Computed values

We ran PBE0-D3(BJ)/SMD//B3LYP-D4 on the GeH(SiH3)(OH)-SiH3 + CH3C(O)OOH reaction in water (Ge-Si bond oxidation, cluster model of SiGe) (with 3 extra water molecules treated explicitly, 1 mol L⁻¹ etchant, oxidation via a multistep mechanism) (remark: this method missed its lab check; ωB97M-V's barriers for Ge and SiGe are far above those from measured etch rates) and found that its largest free energy barrier at 25 °C measured from the reactants or any preceding minimum is 72.5 kJ mol⁻¹ and its log10 of the pseudo-first-order Eyring rate constant per bond in s⁻¹ at 25 °C and 1 mol/L etchant is 0.1.
When gaseous Zn(allyl)Me (name: (allyl)(methyl)zinc) is calculated with r2SCAN-D4//ωB97X-D3(BJ) (remark: not checked against measurements; the ion is at best metastable), the electron affinity E(optimized neutral) − E(optimized anion) is -0.11 eV and the anion VDE is 0.52 eV.
We ran r2SCAN+rVV10 on the etch step (*O)2Si(CH3)2 + H2O(g) → (*O)Si(CH3)2(OH) + *OH (H2O breaking the Si-O back bond) on a-SiO2 with Si-CH3 species at an areal density of 4.1 nm⁻² (attack on the 1.64 Å bond of the Si with pre-reaction bonds to O (1.64, 1.65 Å) and C (1.84, 1.85 Å), in a cell of 1.45 nm²) (remark: one patch of a glass that a learned potential made; one site of one small amorphous model; charges from the smooth valence density) and found that its Σq_Bader (gas-derived atoms, TS) is -0.04 e.
When hydrolytic Si–N scission mediated by aqueous HF in a Si(NHSiH3)2F-NHSiH3 cluster representing silicon nitride (3 additional explicit water molecules, 1 M etchant, associative mechanism) is calculated with ωB97M-V/C-PCM//B3LYP-D4 (remark: this method missed its lab check; ωB97M-V's Si-N barriers are far below those from measured etch rates), the ΔG‡(25 °C, largest rise from reactants or any earlier minimum, incl. off-path) is 68.9 kJ mol⁻¹ and the log10 of the pseudo-first-order Eyring rate constant per bond in s⁻¹ at 25 °C and 1 mol/L etchant is 0.7.
When the Bi–C complex (Bi_{Si}–C_{Si}) in diamond cubic Si (Fd-3m, #227) (charge -1, Cs but nearly C3v symmetry, local vibrational mode: the highest of 2) is calculated with r2SCAN, the proportion of the vibrational mode's kinetic energy localised on the carbon of the defect is 0.81, the kinetic energy fraction of the mode localized on the larger contributor of the 2 Si neighbors at 1.88 Å from the defect C is 0.09, the kinetic energy fraction of the mode localized on the smaller contributor of the 2 Si neighbors at 1.88 Å from the defect C is 0.09 and the vibration angle of the defect's C atom from a ⟨110⟩ direction is 0 deg.
We ran PBEsol ΔSCF on r2SCAN+rVV10 geometries on a C atom (bonded to H, 2 C and Pd; C-C 1.42 Å, C-Pd 2.06 Å) of gaseous (allyl)(cyclopentadienyl)palladium (PdCp(allyl)) (gas phase, single molecule) (remark: its lab check passed, but lacked some of these elements) and found that its C 1s XPS binding energy on the vacuum scale with single-line experimental calibration is 290.80 eV and its XPS chemical shift of C 1s vs. C bonded to 4 H in CH4(g) is -0.04 eV.
When an extra Sn atom in amorphous TaC (relaxed from the largest voids, mean over sites) is calculated with PBEsol on r2SCAN geometries (remark: not checked against measurements; a learned potential made the glass; the glass settled further at some sites), the incorporation energy with respect to bulk Sn is 0.92 eV.
We ran CCSD(T)//ωB97X-D3(BJ) on the gas-phase ion-pair formation e⁻ + GeH(OMe) → GeH⁻ + OCH3⁺ (rearranged) + e⁻ (remark: not checked against measurements) and found that its thermochemical threshold at 0 K is 9.82 eV.
We ran CCSD(T)//ωB97X-D3(BJ) on the gas-phase dissociative ionization e⁻ + TeBr4 → TeBr3 + Br⁺ + 2 e⁻ (remark: not checked against measurements) and found that its thermochemical threshold at 0 K is 13.48 eV.
We ran PBE0-D3(BJ)/SMD//B3LYP-D4 on Si–Si bond cleavage by water in the presence of aqueous F⁻ in the Si model cluster SiH2(SiH3)-SiH3 (direct mechanism with no adduct intermediate, 3 additional explicit waters, etchant concentration 1 mol/L) (remark: this method missed its lab check) and found that its relative Gibbs energy of the pre-reactive complex (25 °C, separated reactants as zero) is 29.2 kJ mol⁻¹, its Gibbs free energy of the intermediate (bond cleaved, new group on the central atom) relative to the separated reactants at 25 °C is 97.4 kJ mol⁻¹, its Gibbs free energy of the second transition state (H transfer) relative to the separated reactants at 25 °C is 98.2 kJ mol⁻¹ and its relative free energy of the product complex (PC) at 25 °C, with the sum of the isolated reactants set to zero is -20.2 kJ mol⁻¹.
When the elementary step RhCl(PF3)2* → RhCl(PF3)* + PF3* on Rh(111) at an Si precoverage of 10.2 nm⁻² (simulation cell of 1.57 nm² in the surface plane) is calculated with harmonic transition-state theory on rev-vdW-DF2 (remark: this method missed its lab check on clean surfaces' barriers; an adsorbed state may be short-lived; it may split as it lands; the surface itself rearranges; only an estimate, as no saddle converged; may be too fast, as any rise to the separated fragments isn't counted), the log10 of the forward rate constant in s⁻¹ at 200 °C is 6.6, the log10 of the forward rate constant in s⁻¹ at 300 °C is 7.6 and the log10 of the forward rate constant in s⁻¹ at 400 °C is 8.2.
When the reaction N-H* + Ru(tmm)(CO)3 → N-Ru(CO)3(tmm·H)* (Ru(tmm)(CO)3 = tricarbonyl(trimethylenemethane)ruthenium) at a full inhibitor layer of CF3COOH (bound by CF3COOH + NH2* → C2O2F3* + NH3; 3.4 per nm²), less one molecule per cell, on amorphous Si3N4 with 4.3 NH2 and 4.3 NH per nm² (1.16 nm² cell) is calculated with ωB97M-V//r2SCAN+rVV10 (remark: not checked against measurements; its edge-sharing tetrahedra may be unusually reactive; one patch of a glass that a learned potential made; the slab has a lower form), the final-state energy with products adsorbed, relative to reactants at infinite separation is -0.15 eV.
When a Ni-for-Si substitution (Ni_{Si}) in 4H-SiC (P6_3mc, #186) (at a hexagonal (h) Si lattice site, total spin moment 1 μB in the +1 charge state and 2 μB in the 0 charge state) is calculated with HSE06 (remark: such energies were too low in their lab check), the vertical emission energy for radiative capture of an electron by the defect in charge state +1 is 2.44 eV, the E_abs for electron photoemission to the conduction band from q = 0 (vertical) is 3.01 eV, the vertical transition energy for radiative hole capture, initial charge state 0 is 0.13 eV and the vertical excitation energy from the VBM to the defect level, initial charge state +1 is 0.70 eV.
When the nearest metal to an H on metal at an O vacancy holding two H (charge 0) in low-density amorphous structure of InGaZnO4 at 4.75 grams per cubic centimetre is calculated with r2SCAN ΔSCF (remark: not checked against measurements; a learned potential made the glass), the In 3d core-level binding energy shift relative to the In average in the defect-free film (maximum over 5 sites where the atom is In) is 0.24 eV, the 1σ spread of the In 3d core-level binding-energy shift over 5 sites where that atom is In is 0.15 eV, the Zn 2p XPS binding-energy shift from the element's average in the defect-free film (mean over 5 Zn-occupied sites) is 0.06 eV, the minimum Zn 2p core-level binding-energy shift over 5 Zn sites (relative to the Zn mean in the defect-free film) is -0.50 eV, the Zn 2p core-level binding energy shift relative to the Zn average in the defect-free film (maximum over 5 sites where the atom is Zn) is 0.41 eV and the 1σ spread of the Zn 2p core-level binding-energy shift over 5 sites where that atom is Zn is 0.39 eV.
We ran r2SCAN+rVV10 on a freestanding (112)-oriented tetragonal Hf0.5Zr0.5O2 (P42/nmc) thin film with a thickness of 8 cation layers (bare slab biaxially strained by -3%, Hf and Zr on alternating cation planes, indices based on a 3.6 × 3.6 × 5.2 Å unit cell) (remark: not checked against measurements; the film left that phase as it relaxed, and what it became depends on the search) and found that its average bond distance in metal layer 1 counting inward from the surface (mean of top and bottom) is 2.096 Å, its average bond distance in metal layer 2 counting inward from the surface (mean of top and bottom) is 2.107 Å, its average bond distance in metal layer 3 counting inward from the surface (mean of top and bottom) is 2.132 Å and its average bond distance in metal layer 4 counting inward from the surface (mean of top and bottom) is 2.118 Å.
When Sn on In's site in wurtzite InN (P63mc) (charge +1, no free-carrier scattering, averaged over directions) is calculated with HSE06 (partly with r2SCAN force constants) + T-matrix and Boltzmann transport (remark: the same calculation in r2SCAN missed its lab check on dopants that give free carriers; the defect's scattering is probably a little low), the lattice thermal conductivity κL (300 K, 1e17 defects/cm³) is 132 W/m·K, the kL (300 K, defect conc. 1e18 cm⁻³) is 132 W/m·K, the lattice thermal conductivity at 300 K for a defect concentration of 1 × 10¹⁹ cm⁻³ is 129 W/m·K, the kph (300 K, defect conc. 1e20 cm⁻³) is 108 W/m·K and the phononic thermal conductivity at 300 K with 1 × 10²¹ defects per cubic centimetre is 61.1 W/m·K.
We ran transition-state theory on rev-vdW-DF2//r2SCAN+rVV10 on HfCl4 adsorbed on a full inhibitor layer of butyl(dimethylamino)dimethylsilane (bound by SiMe2(nBu)(NMe2) → SiC8H20N* + ½ H2; 1.3 per nm²) on bare (111) face of copper (in-plane cell area 1.48 nm², pressure of the gas 10 Pa) (remark: not checked against measurements; it binds more strongly between the inhibitors; rates may be too high at low temperature; with estimated vibrations) and found that its log10 of the equilibrium fractional coverage by the intact molecule at 250 °C, ignoring reactions is -8.6.
When the aqueous cleavage of the Zr-O bond of ZrF3-OZr(OH)3 (a cluster model of ZrO2) by H3PO4 (3 further explicit waters, etchant at 1 mol/L, a path on which the metal first binds the new group) is calculated with ωB97M-V/C-PCM//B3LYP-D4 (remark: this method missed its lab check; the change with temperature is unreliable; the metal has fewer neighbors than in many solids, so may react far more easily than its film; the metal may hold too few waters; ωB97M-V's barriers on metals are below measured ones; forms with a further bridge, which can be much lower, were left out), the log10 of the pseudo-first-order Eyring rate constant per bond in s⁻¹ at 80 °C and 1 mol/L etchant is 1.4 and the log10 of the pseudo-first-order Eyring rate constant per bond in s⁻¹ at 160 °C and 1 mol/L etchant is 3.4.
When wurtzite Al0.75Sc0.25N containing 16.7 at.% yttrium relative to total cations (-1% biaxially strained (0001) film, disorder represented by a single Al28Sc12Y8N48 SQS, concerted polarization flip through the flat-layered hexagonal structure) is calculated with LDA, the switched charge density along c divided by two (Ps) is 105.1 μC/cm2.
We ran r2SCAN+rVV10 on P42/nmc-phase Hf0.5Zr0.5O2 with 3.12% La and 3.12% Y cation substitution, compensated by vacancies on 1.56% of the O sites (unstressed, disorder represented by a single Hf15Zr15LaYO63 quasirandom cell) (remark: the tetragonal cell is distorted, and is tetragonal only on average) and found that its average volume per cation is 33.82 Å^3.
When MoO2Cl2 adsorbed on a full inhibitor layer of C6H6 (bound by C6H6 → C6H5* + ½ H2; 2.6 per nm²), less one molecule per cell, on bare (110) face of molybdenum (lateral cell area: 1.54 nm²) is calculated with transition-state theory on rev-vdW-DF2//r2SCAN+rVV10 (remark: not checked against measurements; with estimated vibrations), the Arrhenius activation energy for molecular desorption (400 °C) is 4.95 eV, the log10 k_des (k_des in s⁻¹) for desorption of the intact molecule at 250 °C is -29.5, the log10 k_des (k_des in s⁻¹) for desorption of the intact molecule at 400 °C is -18.9 and the log10 k_des (k_des in s⁻¹) for desorption of the intact molecule at 550 °C is -12.1.
We ran harmonic transition-state theory on r2SCAN+rVV10//rev-vdW-DF2 on the reaction Mo(N(CH3)2)* + H* → Mo* + HN(CH3)2* on Mo/N-terminated β-Mo2N(001) (remark: the same calculation in rev-vdW-DF2 missed its lab check on barriers; the saddle is only one stage's, and another may be higher; DFT didn't follow the whole path) and found that its log10(kf/s⁻¹) at 200 °C, per site at unit coverages is -2.0, its log10(kf/s⁻¹) at 300 °C, per site at unit coverages is 0.8, its log10(kf/s⁻¹) at 400 °C, per site at unit coverages is 2.8 and its log10 of the site-normalized backward rate constant in s⁻¹ at unit coverages, 300 °C is 8.1.
We ran r2SCAN on the C11b MoSi2 (112)[1-10] symmetric tilt GB with Al on Si sites (boundary loaded with 4.89 solute atoms per nm²) and found that its nearest-neighbour Al–Si spacing (minimum) is 2.60 Å, its nearest-neighbour Al–Mo spacing (minimum) is 2.64 Å, its Bader-analysis charge state of the aluminum solute (negative = electrons gained) is 1.89 e and its grain boundary expansion relative to the clean boundary, measured along the boundary normal is 0.03 Å.
We ran r2SCAN+rVV10 on Y-doped ferroelectric orthorhombic HfO2 (Pca2_1, 12.5% of cation sites) with charge-compensating vacancies on 3.12% of the O sites and the dopants successively filling adjacent cation planes perpendicular to the a axis (Hf28Y4O62 cell at its equilibrium lattice parameters) and found that its volumetric mass density is 9.740 g/cm³ and its effective frequency of the polar lattice vibrations is 289 cm⁻¹.
When an O atom (bonded to 2 Ga and 1 Zn; 2.28 Å from the defect) at interstitial H (charge -1; as a hydroxyl; nearest metals Zn at 2.6 Å, In at 2.6 Å, In at 2.7 Å, Ga at 3.0 Å and Ga at 3.1 Å) in amorphous oxide with a metal composition of In:Ga:Zn = 1:3:2 is calculated with r2SCAN (remark: not checked against measurements; a learned potential made the glass; metals trap two of the electrons, and in HSE06 such forms are almost never as stable as charge +1; without the cell's charged background, about 0.2 eV higher per unit of positive charge; with the core hole its sign may differ), the initial-state ΔBE(O 1s) vs. the O mean in the defect-free film is 0.29 eV and the initial-state O 1s core-level binding energy shift relative to the same atom in the defect-free structure is 0.19 eV.
We ran r2SCAN ΔSCF on r2SCAN+rVV10 geometries on a surface Ru atom (bonded to 6 Al and 4 Ru, and to Ti of the adsorbate; level with the adsorbate-free surface's top heavy atom) beside reacted TiBr4 (split into Br3Ti (on Al and Ru) and Br (on Ru)) on clean RuAl(110) surface (adsorption density 1.00 nm⁻²) (remark: its lab check passed, but had no case like this; its calibration, in a metal, may not carry over; other products may be lower) and found that its Ru 3d5/2 core-level binding energy (CLBE, Fermi-level reference, aligned to one measured peak) is 279.16 eV.
When SiH4 on AlN(10-10) with OH on all top Al sites and H on all top N sites, one per site (molecularly adsorbed at 1.08 per nm²) is calculated with r2SCAN+rVV10 (remark: the surface is metastable, as it has a lower form), the deformation energy of the surface is 0.01 eV, the adsorbate strain energy (distortion/interaction analysis) is 0.00 eV, the adsorbate-slab interaction energy, excluding deformation energies is -0.32 eV, the nonlocal dispersion component of E_ads is -0.16 eV, the ZPE change on adsorption is 0.05 eV and the highest adsorbate harmonic frequency is 2240 cm⁻¹.
We ran RPBE on rescaled r2SCAN geometries on a substrate-free layer, 1.24 nm thick, parallel to the (100) plane of Au (Fm-3m, #225) (number of atomic layers: 6, T: 300 K, transport axis: [001]) (remark: not checked against measurements) and found that its width-normalised Sharvin conductance GSh/W is 12.8 G₀/nm, its ballistic conductance per unit area is 0.786 ×10¹⁵ S/m², its bulk-normalized ballistic conductance per area is 0.937 and its electrical conductivity normalized to the bulk value for the same constant relaxation time is 0.899.
We ran HSE06 (partly with r2SCAN force constants) + T-matrix and Boltzmann transport on interstitial F (F_{i}) in zinc blende Ge0.5Si0.5 (F-43m, #216) (ordered structure, -1 charge state, electron-phonon scattering neglected) (remark: the same calculation in r2SCAN missed its lab check on dopants that give free carriers; the real, disordered material conducts heat much less well) and found that its n_defect for a 10% reduction in κL at 300 K is 1.9e+19 per cm³ and its n_defect for a 50% reduction in κL at 300 K is 2.8e+20 per cm³.
We ran PBEsol at r2SCAN's lattice on a vacancy of O next to interstitial H in α-Al2O3 (R-3c) (charge -3, C1 symmetry, local vibrational mode: the 3rd highest of 3, a bend or wag of H across its bonds to Al and Al) and found that its harmonic wavenumber is 943 cm⁻¹.
When the gas-phase dissociation WCl5(NH2)⁺ → WCl5 + NH2⁺ is calculated with ωB97M-V//ωB97X-D3(BJ) (remark: not checked against measurements), the ΔE_diss(0 K) is 3.74 eV.
When the reaction CO2* → CO* + O* on Pt(111) is calculated with RPBE//rev-vdW-DF2, the apparent activation barrier, referenced to the gas-phase reactant is 1.77 eV.